NbSb6O12 in R-3
functional: vdW-DF2
calculated VBM–CBM gap: 0.00 eV

uranium trisilicide (USi3) in Pm-3m, +0.5% biaxial strain parallel to (001)
functional: DFT-HSE06
density of states within about 0.2 eV of the Fermi energy: 0.537 states/eV per atom
average band velocity magnitude at E_F: 5.024 10⁵ m/s
energy difference ΔE with respect to the unstrained lattice: 0.157 meV per atom
⟨σ_∥⟩ (tension positive): 0.794 GPa

TbCo4Au in F-43m
functional: DFT-PBEsol
density of states within about 0.2 eV of the Fermi energy: 2.042 states/eV per atom
spin polarization P close to the Fermi level: -86.97 %
largest single-site spin moment (m_max): 5.785 μB

C2N2O in Cmce
functional: r2SCAN+D4
remark: doubtful
directional harmonic mean hole mass ⟨1/m_h*⟩⁻¹: 2.135 mₑ

CsCdCoH6 in P312, P = 6 GPa
functional: DFT (LDA)
m_e*: 0.90 mₑ

CdHfSi2O7 in C2
functional: DFT-r2SCAN
remark: doubtful: two programs disagree under PBEsol
lattice parameter b: 8.560 Å
⟨d⟩ from the Hf site to its 6 NNs: 2.072 Å

ordered SrSn0.75Si0.25 in Pmm2, +3% [001] uniaxial strain
functional: DFT-HSE06
density of states within about 0.2 eV of the Fermi energy: 0.291 states/eV per atom

C6H18Cr2N12 in R-3, at 2 GPa
functional: DD-RSH-CAM
largest single-site spin moment (m_max): 3.028 μB

HgAlBr4 in P-1
functional: TASK
remark: doubtful
m_e*: 2.84 mₑ

CrMnPt6 in P4/mmm, +1% biaxial strain parallel to (110)
functional: PBEsol+DMFT
largest screened d-shell local moment in the paramagnetic phase: 4.001 μB
largest instantaneous d-shell magnetic moment: 4.101 μB

Pb3MoO6 in C2/m
functional: PET-MAD-S 1.6 (machine-learned potential)
atomic volume: 15.5 Å³ per atom

Cu2ZnSiSSe3 in Cm, ordered Cm structure with 67% unlike-atom pairs
functional: B3LYP
calculated VBM–CBM gap: 2.12 eV

CdGaSbS in R3m, +1.5% biaxial strain parallel to (11-20)
functional: DFT-HSE06
calculated direct band gap: 0.664 eV

C12H16Cl2AuN4O2 in P-1
functional: r2SCAN+D3(BJ)
largest Cl–ligand distance in the first coordination shell: 2.670 Å

Mn4Fe4Co in I4/mmm
functional: DFT-PBEsol
lattice constant a: 8.333 Å
lattice constant c: 2.770 Å
theoretical density: 8.670 g/cm³
average distance from each atom to its closest neighbor: 2.387 Å

Fr3CuAg2P2 in C2/m
functional: PET-MAD-S 1.6 (machine-learned potential)
bulk modulus K: 25 GPa